Computed values

Formula & Symmetry & System & Functional & Cell volume per atom [Å^3/atom] \\
\hline
Cu$_{2}$GeS$_{2}$Te & Imm2, No. 44 & +1% uniaxial strain along [010] & r2SCAN & 21.0 \\